Computed values

Compound & Case & Functional & Remark & log10[k(400 °C)/s⁻¹], starting from the adsorbed state \\
\hline
hydroxylated β-Ga$_{2}$O$_{3}$(010) surface (5.8 terminal OH nm⁻², 5.8 bridging OH nm⁻²) & reaction OH* + MeOH → OMe* + H2O (surface group's replacement), surface cell area 1.37 nm² & transition-state theory on r2SCAN+rVV10 & not checked against measurements; the barrier may be largely the molecule's release from another site; the products lie above the transition state & 8.1 \\